low-cristobalite SiO2(101) with 4.9 F per nm², ligand transfer F* + BI3 → I* + BFI2, which hands I to a top Si atom (originally bonded to 3 O and 1 F), 1.63 nm² cell / transition-state theory on rev-vdW-DF2//r2SCAN+rVV10 (remark: r2SCAN+rVV10 missed its lab check on barriers) / log10 of the gas-surface reaction rate per open site in s⁻¹ at 1 Torr and 150 °C, gas phase as the initial state -13.3 / log10 of the gas-surface reaction rate per open site in s⁻¹ at 1 Torr and 250 °C, gas phase as the initial state -10.8 / log10 of the gas-surface reaction rate per open site in s⁻¹ at 1 Torr and 350 °C, gas phase as the initial state -9.0 / log10 of the kinetic constant in s⁻¹ for the adsorbed molecule passing over the barrier at 150 °C -4.2 / log10 of the kinetic constant in s⁻¹ for the adsorbed molecule passing over the barrier at 250 °C -1.1 / log10 of the kinetic constant in s⁻¹ for the adsorbed molecule passing over the barrier at 350 °C 1.0
Si(100)-(2×1), with one H on each dimer atom, reaction Si-H* + SiH2Me2 → Si-SiHMe2* + H2 (ligand exchange on a hydrogen-ended surface), 1.18 nm² cell / transition-state theory on rev-vdW-DF2//r2SCAN+rVV10 (remark: not checked against measurements) / common logarithm of the reaction rate in s⁻¹ per open site under 1 Torr of reactant gas at 100 °C -22.2 / common logarithm of the reaction rate in s⁻¹ per open site under 1 Torr of reactant gas at 200 °C -17.0 / common logarithm of the reaction rate in s⁻¹ per open site under 1 Torr of reactant gas at 300 °C -13.6 / common logarithm of the reaction rate in s⁻¹ per open site under 1 Torr of reactant gas at 400 °C -11.1 / base-10 log of the elementary-step rate constant, in s⁻¹, from the adsorbed initial state at 100 °C -14.9 / base-10 log of the elementary-step rate constant, in s⁻¹, from the adsorbed initial state at 200 °C -9.0
slab of Ge(111) whose top-layer atoms are each capped with one H, etch step (*Ge)SiH(OH)2 + H2O(g) → *GeH + SiH(OH)3(g) (H2O breaking the last Si-Ge back bond), 1.25 nm² cell / transition-state theory on rev-vdW-DF2//r2SCAN+rVV10 (remark: r2SCAN+rVV10 missed its lab check on barriers) / log10 of the elementary-step rate per free surface site in s⁻¹ from the gas at p = 1 Torr and T = 25 °C -9.6 / log10 of the elementary-step rate per free surface site in s⁻¹ from the gas at p = 1 Torr and T = 250 °C -4.6 / log10 of the elementary-step rate per free surface site in s⁻¹ from the gas at p = 1 Torr and T = 600 °C -1.8 / log base 10 of the per-second reaction rate constant of the adsorbed species at 25 °C -5.1 / log base 10 of the per-second reaction rate constant of the adsorbed species at 250 °C 2.3 / log base 10 of the per-second reaction rate constant of the adsorbed species at 600 °C 6.2
β-phase Si3N4(0001) at coverages of 6.0 NH2 nm⁻² and 6.0 NH nm⁻², reaction N-H* + Si(NCO)4 → N-Si(NCO)3* + HNCO (first ligand exchange), 1.50 nm² cell / transition-state theory on HSE06-D3(BJ)//r2SCAN+rVV10 (remark: r2SCAN+rVV10 missed its lab check on barriers) / common logarithm of the reaction rate in s⁻¹ per open site under 1 Torr of reactant gas at 100 °C 3.1 / common logarithm of the reaction rate in s⁻¹ per open site under 1 Torr of reactant gas at 200 °C 1.7 / common logarithm of the reaction rate in s⁻¹ per open site under 1 Torr of reactant gas at 300 °C 0.9 / common logarithm of the reaction rate in s⁻¹ per open site under 1 Torr of reactant gas at 400 °C 0.3 / base-10 log of the elementary-step rate constant, in s⁻¹, from the adsorbed initial state at 100 °C 8.9 / base-10 log of the elementary-step rate constant, in s⁻¹, from the adsorbed initial state at 200 °C 9.7